Simulation summary

transition-state theory on rev-vdW-DF2//r2SCAN+rVV10 gives the reaction SiMe3(NHSiMe3) → SiMe3* + NHSiMe3* (with one of the surface's OH pulled off it and onto the Si, so that the unit has no bond to the surface; SiMe3(NHSiMe3) = hexamethyldisilazane) on a-HfO2 (6.7 OH/nm²) (10 Pa gas pressure, 1.19 nm² cell) (remark: this method missed its lab check on sticking probabilities; a product has no bond to the surface, and might desorb; one patch of a glass that a learned potential made; the product can fall back, so it assumes a further step that takes 1 s; with estimated vibrations) a log10(net TOF / s⁻¹) at 150 °C, without competing reactions of -9.8, a log10(net TOF / s⁻¹) at 250 °C, without competing reactions of -10.3, a log10(net TOF / s⁻¹) at 350 °C, without competing reactions of -11.3 and a log10(net TOF / s⁻¹) at 450 °C, without competing reactions of -12.0.
transition-state theory on optB88-vdW//r2SCAN+rVV10 predicts that the reaction MoCl5 → MoCl4* + Cl* at a full inhibitor layer of benzoic acid (bound by PhCOOH → C7H5O2* + ½ H2; 5.6 per nm²) on pristine (100) surface of TiN (10 Pa gas pressure, 1.78 nm² cell) (remark: not checked against measurements; a surface atom is drawn up, over an unknown barrier; each molecule is taken to wait as the bound ion; from a constrained structure, not a true saddle; the adsorbed precursor is ionized, so this holds only at about one per cell; the final products' energy is unknown; with estimated vibrations) has a log10(net TOF / s⁻¹) at 250 °C, without competing reactions of -48.6, a log10(net TOF / s⁻¹) at 400 °C, without competing reactions of -35.5 and a log10(net TOF / s⁻¹) at 550 °C, without competing reactions of -28.9.
transition-state theory on r2SCAN+rVV10 gives the reaction O-H* + Si(OH)(OtBu)3 → O-Si(OH)(OtBu)2* + tBuOH (Si(OH)(OtBu)3 = tris(tert-butoxy)(hydroxy)silane) at a full inhibitor layer of (dimethylamino)trimethylsilane (bound by SiMe3(NMe2) + H* → SiC3H9* + C2H7N; 0.7 per nm²) on methylated amorphous SiO2 with 2.8 Si-CH3/nm² and 1.4 OH/nm² (model of SiOCH) (10 Pa gas pressure, 1.45 nm² cell) (remark: not checked against measurements; one patch of a glass that a learned potential made; the slab may have a lower form; with estimated vibrations) a log10(net TOF / s⁻¹) at 150 °C, without competing reactions of -17.9, a log10(net TOF / s⁻¹) at 250 °C, without competing reactions of -15.3 and a log10(net TOF / s⁻¹) at 350 °C, without competing reactions of -13.5.
transition-state theory on rev-vdW-DF2//r2SCAN+rVV10 gives the reaction MoCl5 → MoCl5* (between the inhibitors) at a full inhibitor layer of aniline (bound by aniline → C6H6N* + ½ H2; 3.7 per nm²) on bare Cu(110) slab (10 Pa gas pressure, 1.08 nm² cell) (remark: not checked against measurements; each molecule is taken to wait as the bound ion; from a constrained structure, not a true saddle; the adsorbed precursor is ionized, so this holds only at about one per cell; the product can fall back, so it assumes a further step that takes 1 s; the top may be a constrained point on the way into the layer; with estimated vibrations) a log10(net TOF / s⁻¹) at 250 °C, without competing reactions of -5.6, a log10(net TOF / s⁻¹) at 400 °C, without competing reactions of -7.6 and a log10(net TOF / s⁻¹) at 550 °C, without competing reactions of -8.8.
transition-state theory on rev-vdW-DF2//r2SCAN+rVV10 gives the reaction Ir(acac)3 → Ir(acac)2* + acac* (Ir(acac)3 = tris(acetylacetonato)iridium) on bare Ru(0001) slab (10 Pa gas pressure, 1.57 nm² cell) (remark: this method missed its lab check on sticking probabilities; crowded by its periodic images; the adsorbed molecule has a nearly broken bond; the product can fall back, so it assumes a further step that takes 1 s; with estimated vibrations) a log10(net TOF / s⁻¹) at 150 °C, without competing reactions of -2.2, a log10(net TOF / s⁻¹) at 250 °C, without competing reactions of -0.5, a log10(net TOF / s⁻¹) at 350 °C, without competing reactions of -0.4 and a log10(net TOF / s⁻¹) at 450 °C, without competing reactions of -0.3.
transition-state theory on r2SCAN+rVV10 predicts that the reaction Mo(C6H6)2 → Mo(C6H6)* + C6H6* at a full inhibitor layer of butanethiol (bound by BuSH → C4H9S* + ½ H2; 6.1 per nm²) on bare W(110) (1.48 nm² cell, gas at 10 Pa) (remark: not checked against measurements; a structure isn't fully relaxed; from a constrained structure, not a true saddle; the final products' energy is unknown; the inhibitors move aside, over an unknown barrier; with estimated vibrations) has a log10(net TOF / s⁻¹) at 150 °C, without competing reactions of -96.0, a log10(net TOF / s⁻¹) at 250 °C, without competing reactions of -77.9 and a log10(net TOF / s⁻¹) at 350 °C, without competing reactions of -65.6.